Calculated properties

formula & case & functional & remark & result \\
\hline
reaction Ru(PhEt)(chd)* → Ru(cyclo[C(CHCH3)CHCHCHCHCH])(chd)* + H* on Ru(0001) precovered with 7.5 CO per nm² & 1.59 nm² cell, PhEt: ethylbenzene, chd: 1,3-cyclohexadiene & rev-vdW-DF2 & this method missed its lab check on clean surfaces' barriers; the barrier may be too high, as the path starts above the reactants' lowest state & ETS − EIS, with the adsorbed reactant as initial state 0.48 eV; transition-state destabilisation relative to the clean surface, both energies referenced to the gas (positive = less stable) 0.17 eV \\
dissociation of adsorbed HI into adsorbed H and I on Si-terminated TaSi2(10-12) precovered with 6.5 I per nm² & lateral cell area: 1.53 nm² & RPBE//rev-vdW-DF2 & the surface itself rearranges; an adsorbed state may be short-lived; the barrier may be too high, as the path starts above the reactants' lowest state; the layer rearranges into a higher form than its reference, and a lower one may exist; the search may have missed a lower arrangement of the layer & ETS − EIS, with the adsorbed reactant as initial state 1.56 eV \\
H elimination from the amidinate complex Rh(Me-amd)(CO)2* to Rh(CH3NC(CH3)NCH2)(CO)2* + H* on the C2H5-covered (5.1 per nm²) (111) face of rhodium & 1.57 nm² cell, Me-amd: N,N'-dimethylacetamidinate & optB88-vdW//rev-vdW-DF2 & the same calculation in rev-vdW-DF2 missed its lab check on clean surfaces' barriers; a ligand is bound by another atom than usual & ETS − EIS, with the adsorbed reactant as initial state 1.21 eV \\
decomposition of surface-bound MoBr4 to surface-bound MoBr3 and Br on Mo(110) with 10.7 coadsorbed O atoms per nm² & lateral cell area: 1.12 nm² & RPBE//rev-vdW-DF2 & a bond is so stretched that an adsorbate may be little more than its pieces; the layer rearranges into a higher form than its reference, and a lower one may exist; it may split as it lands; the layer has a lower arrangement that the search missed & ETS − EIS, with the adsorbed reactant as initial state 0.06 eV \\